| formula | symmetry | system | method | remark | surface energy per unit area [J m-2] |
|---|---|---|---|---|---|
| (112̄0) NbTiC₂ surface | R3̄m | slab thickness = 6.2 Å | MACE-MPA-0 (machine-learned potential) | - | 2.96 |
| (100) Zn₂CdTe₃ surface | I4̄m2 | slab thickness = 4.4 Å | r2SCAN | - | 0.24 |
| ScTaAl2 | Pmn21 | (100) surface, 3.8 Å film | PBE | - | 1.66 |
| RhAl3 | P4/mmm | (110) surface, 6.1 Å film | LDA | doubtful: it includes the strain energy of another functional's geometry | 1.70 |
| (112̄0) Pb₂CGe surface | R3m | slab thickness = 8.2 Å | PET-MAD-S 1.6 (machine-learned potential) | - | 0.12 |
| (100) PtIrSi₂ surface | Pmn2₁ | slab thickness = 3.5 Å | r2SCAN | - | 1.54 |
| (101̄0) AlInS₃ surface | R3̄ | slab thickness = 7.3 Å | LDA | doubtful: it includes the strain energy of another functional's geometry | 0.51 |
| (101̄0) Nb₂CN surface | R3̄m | slab thickness = 4.5 Å | PET-OMat-S (machine-learned potential) | - | 2.53 |